Relaxed structures from a DFT study of CdS (P63mc); wurtzite structure, in tension along [0001]

They can include metastable forms, forms that only their symmetry keeps from distorting, and reference structures, such as a clean host or a free molecule. Many lattices were held, and may come from another functional.

The crystal (CdS), relaxed in r2SCAN with its tensile strain held at 1% and its other strains free:
{"group": "P6_3mc", "cell": {"a": 4.148, "c": 6.831}, "sites": [["Cd", "2b", "1/3", "2/3", 0.0015], ["S", "2b", "1/3", "2/3", 0.3755]]}

The crystal (CdS), relaxed in r2SCAN with its tensile strain held at 2.5% and its other strains free:
{"group": "P6_3mc", "cell": {"a": 4.129, "c": 6.932}, "sites": [["Cd", "2b", "1/3", "2/3", 0.0036], ["S", "2b", "1/3", "2/3", 0.3734]]}

The crystal (CdS), relaxed in r2SCAN with its tensile strain held at 5% and its other strains free:
{"group": "P6_3mc", "cell": {"a": 4.098, "c": 7.101}, "sites": [["Cd", "2b", "1/3", "2/3", 0.0066], ["S", "2b", "1/3", "2/3", 0.3704]]}

The crystal (CdS), relaxed in r2SCAN with its tensile strain held at 7.5% and its other strains free:
{"group": "P6_3mc", "cell": {"a": 4.068, "c": 7.27}, "sites": [["Cd", "2b", "1/3", "2/3", 0.009], ["S", "2b", "1/3", "2/3", 0.368]]}

The crystal (CdS), relaxed in r2SCAN with its tensile strain held at 10% and its other strains free:
{"group": "P6_3mc", "cell": {"a": 4.043, "c": 7.439}, "sites": [["Cd", "2b", "1/3", "2/3", 0.0107], ["S", "2b", "1/3", "2/3", 0.3663]]}

The crystal (CdS), relaxed in r2SCAN with its tensile strain held at 12.5% and its other strains free:
{"group": "P6_3mc", "cell": {"a": 4.022, "c": 7.608}, "sites": [["Cd", "2b", "1/3", "2/3", 0.0116], ["S", "2b", "1/3", "2/3", 0.3654]]}

The crystal (CdS), relaxed in r2SCAN with its tensile strain held at 15% and its other strains free:
{"group": "P6_3mc", "cell": {"a": 4.012, "c": 7.777}, "sites": [["Cd", "2b", "1/3", "2/3", 0.0107], ["S", "2b", "1/3", "2/3", 0.3663]]}

The crystal (CdS), relaxed in r2SCAN with its tensile strain held at 20% and its other strains free:
{"group": "P6_3mc", "cell": {"a": 4.045, "c": 8.116}, "sites": [["Cd", "2b", "1/3", "2/3", 0.0002], ["S", "2b", "1/3", "2/3", 0.3768]]}

The crystal (CdS), relaxed in r2SCAN with its tensile strain held at 18.75% and its other strains free:
{"group": "P6_3mc", "cell": {"a": 4.023, "c": 8.031}, "sites": [["Cd", "2b", "1/3", "2/3", 0.0051], ["S", "2b", "1/3", "2/3", 0.3719]]}

The crystal (CdS), relaxed in r2SCAN with its tensile strain held at 18.12% and its other strains free:
{"group": "P6_3mc", "cell": {"a": 4.017, "c": 7.988}, "sites": [["Cd", "2b", "1/3", "2/3", 0.0067], ["S", "2b", "1/3", "2/3", 0.3703]]}

The crystal (CdS), relaxed in r2SCAN with its tensile strain held at 17.5% and its other strains free:
{"group": "P6_3mc", "cell": {"a": 4.015, "c": 7.947}, "sites": [["Cd", "2b", "1/3", "2/3", 0.0077], ["S", "2b", "1/3", "2/3", 0.3693]]}

The crystal (CdS), relaxed in r2SCAN with its tensile strain held at 16.87% and its other strains free:
{"group": "P6_3mc", "cell": {"a": 4.012, "c": 7.904}, "sites": [["Cd", "2b", "1/3", "2/3", 0.0088], ["S", "2b", "1/3", "2/3", 0.3682]]}

The crystal (CdS), relaxed in PBEsol with its tensile strain held at 1% and its other strains free:
{"group": "P6_3mc", "cell": {"a": 4.111, "c": 6.779}, "sites": [["Cd", "2b", "1/3", "2/3", 0.0017], ["S", "2b", "1/3", "2/3", 0.3753]]}

The crystal (CdS), relaxed in PBEsol with its tensile strain held at 2.5% and its other strains free:
{"group": "P6_3mc", "cell": {"a": 4.092, "c": 6.88}, "sites": [["Cd", "2b", "1/3", "2/3", 0.0038], ["S", "2b", "1/3", "2/3", 0.3732]]}

The crystal (CdS), relaxed in PBEsol with its tensile strain held at 5% and its other strains free:
{"group": "P6_3mc", "cell": {"a": 4.06, "c": 7.047}, "sites": [["Cd", "2b", "1/3", "2/3", 0.0068], ["S", "2b", "1/3", "2/3", 0.3702]]}

The crystal (CdS), relaxed in PBEsol with its tensile strain held at 7.5% and its other strains free:
{"group": "P6_3mc", "cell": {"a": 4.031, "c": 7.215}, "sites": [["Cd", "2b", "1/3", "2/3", 0.0092], ["S", "2b", "1/3", "2/3", 0.3678]]}

The crystal (CdS), relaxed in PBEsol with its tensile strain held at 10% and its other strains free:
{"group": "P6_3mc", "cell": {"a": 4.005, "c": 7.383}, "sites": [["Cd", "2b", "1/3", "2/3", 0.011], ["S", "2b", "1/3", "2/3", 0.366]]}

The crystal (CdS), relaxed in PBEsol with its tensile strain held at 12.5% and its other strains free:
{"group": "P6_3mc", "cell": {"a": 3.984, "c": 7.551}, "sites": [["Cd", "2b", "1/3", "2/3", 0.012], ["S", "2b", "1/3", "2/3", 0.365]]}

The crystal (CdS), relaxed in PBEsol with its tensile strain held at 15% and its other strains free:
{"group": "P6_3mc", "cell": {"a": 3.974, "c": 7.718}, "sites": [["Cd", "2b", "1/3", "2/3", 0.0114], ["S", "2b", "1/3", "2/3", 0.3656]]}

The crystal (CdS), relaxed in PBEsol with its tensile strain held at 20% and its other strains free:
{"group": "P6_3mc", "cell": {"a": 4.006, "c": 8.054}, "sites": [["Cd", "2b", "1/3", "2/3", 0.0014], ["S", "2b", "1/3", "2/3", 0.3756]]}

The crystal (CdS), relaxed in PBEsol with its tensile strain held at 18.75% and its other strains free:
{"group": "P6_3mc", "cell": {"a": 3.983, "c": 7.97}, "sites": [["Cd", "2b", "1/3", "2/3", 0.0064], ["S", "2b", "1/3", "2/3", 0.3706]]}

The crystal (CdS), relaxed in PBEsol with its tensile strain held at 17.5% and its other strains free:
{"group": "P6_3mc", "cell": {"a": 3.975, "c": 7.886}, "sites": [["Cd", "2b", "1/3", "2/3", 0.0088], ["S", "2b", "1/3", "2/3", 0.3682]]}

The crystal (CdS), relaxed in PBEsol with its tensile strain held at 16.25% and its other strains free:
{"group": "P6_3mc", "cell": {"a": 3.971, "c": 7.802}, "sites": [["Cd", "2b", "1/3", "2/3", 0.0106], ["S", "2b", "1/3", "2/3", 0.3664]]}

The crystal (CdS), relaxed in RPBE with its tensile strain held at 1% and its other strains free:
{"group": "P6_3mc", "cell": {"a": 4.242, "c": 6.991}, "sites": [["Cd", "2b", "1/3", "2/3", 0.0014], ["S", "2b", "1/3", "2/3", 0.3756]]}

The crystal (CdS), relaxed in RPBE with its tensile strain held at 2.5% and its other strains free:
{"group": "P6_3mc", "cell": {"a": 4.225, "c": 7.095}, "sites": [["Cd", "2b", "1/3", "2/3", 0.003], ["S", "2b", "1/3", "2/3", 0.374]]}

The crystal (CdS), relaxed in RPBE with its tensile strain held at 5% and its other strains free:
{"group": "P6_3mc", "cell": {"a": 4.2, "c": 7.268}, "sites": [["Cd", "2b", "1/3", "2/3", 0.0051], ["S", "2b", "1/3", "2/3", 0.3719]]}

The crystal (CdS), relaxed in RPBE with its tensile strain held at 7.5% and its other strains free:
{"group": "P6_3mc", "cell": {"a": 4.176, "c": 7.441}, "sites": [["Cd", "2b", "1/3", "2/3", 0.0066], ["S", "2b", "1/3", "2/3", 0.3704]]}

The crystal (CdS), relaxed in RPBE with its tensile strain held at 10% and its other strains free:
{"group": "P6_3mc", "cell": {"a": 4.161, "c": 7.614}, "sites": [["Cd", "2b", "1/3", "2/3", 0.0065], ["S", "2b", "1/3", "2/3", 0.3705]]}

The crystal (CdS), relaxed in RPBE with its tensile strain held at 15% and its other strains free:
{"group": "P6_3mc", "cell": {"a": 4.167, "c": 7.96}, "sites": [["Cd", "2b", "1/3", "2/3", 0.9988], ["S", "2b", "1/3", "2/3", 0.3782]]}

The crystal (CdS), relaxed in RPBE with its tensile strain held at 13.75% and its other strains free:
{"group": "P6_3mc", "cell": {"a": 4.157, "c": 7.873}, "sites": [["Cd", "2b", "1/3", "2/3", 0.0025], ["S", "2b", "1/3", "2/3", 0.3745]]}

The crystal (CdS), relaxed in RPBE with its tensile strain held at 12.5% and its other strains free:
{"group": "P6_3mc", "cell": {"a": 4.155, "c": 7.787}, "sites": [["Cd", "2b", "1/3", "2/3", 0.0045], ["S", "2b", "1/3", "2/3", 0.3725]]}

The crystal (CdS), relaxed in RPBE with its tensile strain held at 14.37% and its other strains free:
{"group": "P6_3mc", "cell": {"a": 4.162, "c": 7.916}, "sites": [["Cd", "2b", "1/3", "2/3", 0.0007], ["S", "2b", "1/3", "2/3", 0.3763]]}

The crystal (CdS), relaxed in RPBE with its tensile strain held at 13.14% and its other strains free:
{"group": "P6_3mc", "cell": {"a": 4.155, "c": 7.831}, "sites": [["Cd", "2b", "1/3", "2/3", 0.0035], ["S", "2b", "1/3", "2/3", 0.3735]]}
